Calculated properties

Within HSE06 ΔSCF on r²SCAN+rVV10 geometries, a Br atom (in a molecule with no bond to the surface; bonded to 3 F) of intact adsorbed BrF3 on OH-terminated α-cristobalite SiO<sub>2</sub>(101) bearing 4.9 single Si–OH groups per square nanometer (0.61 nm⁻² coverage) (remark: its lab check passed, but had no case like this; less sure, as electrons probably drifted into a level that the hole pulls down) is found to have a Br 3d5/2 BE (vs. E<sub>vac</sub> of the adsorbate-free surface, one-point calibration to experiment) of 81.03 eV.
Within HSE06 at r²SCAN's lattice, an O substitutional complexed with a Sn substitutional in C [Fd-3m] (charge +1, Cs symmetry, atom: the defect's O, with 2 C and 1 Sn as neighbours) is found to have a highest local vibrational mode (LVM) frequency with only this atom allowed to move of 913 cm⁻¹.
A substitutional Ti impurity at the Zr site complexed with a native O interstitial in monoclinic ZrO<sub>2</sub> [P2<sub>1</sub>/c] (charge -1, spin 1/2, about C1 symmetry, nucleus: Zr with 7 O at 2.06 to 2.28 Å, 3.2 Å from the atom with the most spin) was studied in DD-PBE0 on HSE06 geometries (remark: this charge is never the stable one; the sign means little, as η is near 1), where its ⁹¹Zr nuclear quadrupole coupling constant (NQCC) equals -19.9 MHz.
An O atom (bonded to 2 In, 1 Ga and 1 Zn; 3.28 Å from the defect) at two interstitial H from a split H2 (charge 0; as one H on metal and a hydroxyl; the metals nearest to either H are Zn at 1.6 Å, Ga at 2.5 Å, Zn at 2.5 Å, Ga at 3.2 Å and In at 3.7 Å) in low-density amorphous InGaZnO<sub>4</sub> (4.75 g/cm³) was studied in LAK on r²SCAN geometries (remark: such values missed their lab check; a learned potential made the glass), where its nuclear quadrupole coupling constant C_Q of ¹⁷O equals -3.40 MHz.
Within DD-r²SCAN, Cr on La's site in hexagonal La2O3 [P-3m1] (net spin 0 μB at charge +3 and 1 μB at charge +2) is found to have a generalized coordinate change ΔQ, charge states +3/+2 of 3.10 amu^½ Å and a max. atomic displacement, +3/+2 of 0.24 Å.
A substitutional N impurity at the O site complexed with a substitutional Sn impurity at the Hf site in monoclinic HfO<sub>2</sub> (charge 0, spin 1/2, on the O site with 3 Hf at a mean 2.08 Å, about C1 symmetry, nucleus: O with 3 Hf at 2.03 to 2.14 Å, 2.87 Å from the atom with the most spin) was studied in PBEsol on HSE06 geometries (remark: this charge is never the stable one), where its isotropic hyperfine interaction with the oxygen-17 nucleus equals -5.62 MHz, its uniaxial hyperfine constant b of the oxygen-17 nucleus (A∥ = a + 2b) equals -6.00 MHz, its e²qQ/h for ¹⁷O equals -0.71 MHz and its net unpaired spin inside the atomic Voronoi polyhedron equals 0.038 electrons.
Ru(CO)<sub>5</sub>* → Ru(CO)<sub>4</sub>* + CO* on Ru-precovered, Al-terminated RuAl(100) (22.3 Ru/nm²) (surface cell area 1.61 nm²) was studied in harmonic transition-state theory on RPBE//rev-vdW-DF2 (remark: the program warned about an electronic state; the search may have missed a lower arrangement of the layer; no saddle was found on the path; may be too fast, as any rise to the separated fragments isn't counted), where its log10 of the reactive sticking coefficient at 300 °C equals 0.0.
Randomly located fluorine interstitial defects (F_i) in intermetallic CuAl<sub>2</sub> [I4/mcm] (N<sub>defects</sub>/N<sub>sites</sub> = 11.9/100, static ions, directional average) was studied in LDA + Kubo-Greenwood on PBEsol geometries (remark: not checked against measurements; a cell changed shape, which a film might not allow), where its residual electrical resistivity equals 42.3 μΩ-cm and its residual resistivity per unit defect concentration equals 3.6 μΩ cm per % of sites.